DFT results

We ran DFT (r2SCAN) on SrZn2As2 (Pnma, no. 62) and found that its hole effective mass along a is 0.47 m₀, its b-axis hole mass mh,b is 0.69 m₀ and its hole effective mass along [001] is 1.2 m₀.